Compound; Symmetry; System; Theory; Remark; Result
B31 nickel monosilicide; -; -; PBE; -; N(E) within ~0.4 eV of EF 0.291 states/eV per atom
Hf5Mo2N4Ti; No. 5; -; PBEsol; -; "N(E) within ~0.4 eV of EF 0.567 states/eV per atom; ΔH_mix relative to Ti3MoN2 (Imm2) and Hf3MoN2 (Imm2) 16.96 meV per atom"
Pt3In7; Im-3m; -; LDA+SOC; doubtful; N(E) within ~0.4 eV of EF 0.304 states/eV per atom
GaInTe2; No. 123; neutral vacancy on the Ga sublattice, 32 atoms per supercell; PBE; -; N(E) within ~0.4 eV of EF 0.422 states/eV per atom